DFT results

Crystal; Symmetry; Case; Method; Remark; Result
Al7 N8 Sc1; Cm, #8; Sb_Al center, an ordered alloy, on the 2a site with 4 N neighbours at a mean 1.91 Å; r2SCAN with HSE06 band edges; "a charge may not be stable; such peaks were too low in GaN"; emission peak if radiative (hole capture at charge +1) 1.89 eV
hydrogen interstitial defect in a-Ga-Zn-O, Ga/Zn = 1/1; -; charge +1, as a hydroxyl whose O is bonded to Zn at 2.02 Å, Zn at 2.07 Å, Zn at 2.24 Å, with the next O 2.66 Å from H; DFT (r2SCAN); "a learned potential made the glass; this method's wavenumbers just missed their lab check"; "harmonic O-H stretch wavenumber 3748 cm-1; O-H bond length 0.966 Å; Bader charge of H 0.56 e"
adsorbate-free TiN(100) paired with non-crystalline SiO₂ bearing 4.1 OH per square nanometre; -; "initial uptake of HfCl4 after the inhibitor butanal (100 Pa; a layer with a one-molecule gap in each cell wherever it stays), precursor at 10 Pa"; transition-state theory on rev-vdW-DF2//r2SCAN+rVV10 (no better than guessing on published processes); "this method missed its lab check on sticking probabilities; first steps on ideal surfaces, not a film's selectivity; one patch of a glass that a learned potential made; the slab has a lower form; this approach missed its lab check on selectivity; uptake on TiN(100) is rough"; "log10 of the uptake rate on TiN(100) over that on SiO2 (150 °C) -3.9; log10 of the uptake rate on TiN(100) over that on SiO2 (250 °C) -4.4"
α-quartz silica; P3₂21, #154; Sr_Si center; hybrid DFT (HSE06); this charge state isn't settled; "distance from the Sr atom to its nearest neighbour, O (charge +4) 2.39 Å; displacement of the Sr atom from the lattice site (charge +4) 2.27 Å; distance from the Sr atom to its nearest neighbour, O (charge +3) 2.20 Å; displacement of the Sr atom from the lattice site (charge +3) 2.00 Å; distance from the Sr atom to its nearest neighbour, O (charge +1) 2.32 Å; displacement of the Sr atom from the lattice site (charge +1) 1.75 Å"
electron-induced fragmentation of a free Au(N₂) molecule into a singly charged gold cation, neutral N₂ and 2 outgoing electrons; -; -; PBE0-D3(BJ)//ωB97X-D3(BJ); not checked against measurements; thermochemical threshold energy at 0 K 9.31 eV
aqueous cleavage of the In-O bond of [In(OH)3-OSi(OH)3]⁻ (a cluster model of a silicate of In) by water; -; 3 further explicit waters, in pure water, hydrolysis; B3LYP-D4/C-PCM; "this method missed its lab check; the metal has fewer neighbors than in many solids, so may react far more easily than its film; the metal may hold too few waters; ωB97M-V's barriers on metals are below measured ones; forms with a further bridge, which can be much lower, were left out"; Gibbs energy rise at 25 °C (between the two points that set ωB97M-V's barrier) 19.4 kJ/mol
a Ge vacancy near the interface of pseudomorphic Si0.5Ge0.5 on Si(001); -; 2.1 Å into the Si0.5Ge0.5 from interface 1, at a site bonded to 2 Ge + 2 Si; DFT (r2SCAN); "one site in one model; the same calculation in HSE06 missed its lab check"; effective correlation energy U (charge -1) 0.14 eV
2H-aluminum nitride; -; Se_N center, charge -1, no free-carrier scattering, 1e20 defects/cm³; r2SCAN + T-matrix and Boltzmann transport; "this method missed its lab check on dopants that give free carriers; the defect's scattering is probably a little low"; "mean phonon-defect scattering rate from the force-constant change alone (2 THz) 0.51 ns⁻¹; mean phonon-defect scattering rate from the force-constant change alone (3 THz) 2.8 ns⁻¹; mean phonon-defect scattering rate from the force-constant change alone (4 THz) 10 ns⁻¹; mean phonon-defect scattering rate from the force-constant change alone (6 THz) 120 ns⁻¹; mean phonon-defect scattering rate from the force-constant change alone (8 THz) 170 ns⁻¹; mean phonon-defect scattering rate from the force-constant change alone (12 THz) 140 ns⁻¹"
N in place of one Ru atom in the top plane of the Ru(0001) surface; -; N relaxes off the site; rev-vdW-DF2; metastable, as the impurity lies lower away from the site; "height of N above the clean surface's top atoms 1.12 Å; displacement of N from the lattice site 2.26 Å; distance from N to the nearest Ru 1.83 Å; Bader charge of N -0.74 e; largest displacement of a host atom 0.12 Å"
layered hexagonal Al₀.₈₃Sc₀.₁₇N doped with 12.5 cat% In, held flat; -; stress-free, one quasi-random Al34Sc8In6N48 cell; DFT-PBEsol; not checked against measurements; "lattice constant a 3.419 Å; lattice constant c 4.327 Å"
amorphous-phase InGaZnO₄; -; "O atom (bonded to 2 In and 1 Ga; 2.58 Å from the defect) at an O vacancy holding one H (charge +1; as H on metal; the missing O was bonded to 3 In and 1 Zn; nearest metals Zn at 1.9 Å, In at 2.0 Å, In at 2.4 Å, In at 2.4 Å and Ga at 3.5 Å)"; HSE06 on r2SCAN geometries; "such values missed their lab check; a learned potential made the glass"; quadrupole coupling C_Q of ¹⁷O 6.63 MHz
O vacancy decorated with 2 F atoms near the amorphous Al₂O₃/amorphous InGaZnO₄ interface; -; 2.0 Å into the amorphous Al2O3 from interface 2; hybrid DFT (HSE06); "one site in one model; shallow levels aren't counted"; stable charge across the gap of amorphous InGaZnO4 0.00 e
rutile cell of 16 TiO₂ formula units with 2 Ti replaced with Al and 1 O atom removed; -; lowest arrangement found, (110) film at +1% biaxial strain, space group Cm, the ideal rutile cell's axes a ≤ b; DFT (LDA); "the same calculation in PBEsol on the r2SCAN+rVV10 structure missed its lab check; the rutile cell can't hold a distortion that may lower it; for one orientation of the dopants"; "optical permittivity along a 6.27; optical permittivity along b 6.27; optical permittivity along c 7.63"
*MoO₂Br₂ → *MoOBr₂ + *O on Mo(110) predosed with bromine to 3.6 atoms nm⁻²; -; 1.12 nm² cell; rev-vdW-DF2; "this method missed its lab check on clean surfaces' barriers; the layer rearranges into a higher form than its reference, and a lower one may exist; it may split as it lands"; activation barrier from the adsorbed reactant 0.72 eV
Hf(MeCp)2Me(OMe) adsorbed on amorphous Si2N2O with 1.7 NH2, 3.4 OH and 3.4 NH per nm²; -; coverage 0.85 per nm², intact; r2SCAN+rVV10; "one small patch, and a learned potential made the glass; the surface is metastable, as it has a lower form"; "deformation energy of the surface 0.06 eV; deformation energy of the adsorbate 0.06 eV; interaction energy of the deformed adsorbate and surface -1.19 eV; nonlocal dispersion term of the adsorption energy -0.65 eV"
freestanding Hf₀.₅Zr₀.₅O₂ membrane with (100) faces and 6 cation layers, derived from the polar oIII polymorph (Pca2_1); -; polar axis c, Hf and Zr in alternate planes, with 4 H2O taken up on each face per 26 Å² cell; r2SCAN on r2SCAN+rVV10 geometries; the same calculation in r2SCAN+rVV10 missed its lab check; "surface energy (mean of both faces, relative to the crystal and free H2O at 0 K) -0.98 J/m2; energy change from the bare film (per H2O taken up, negative if favorable) -1.026 eV"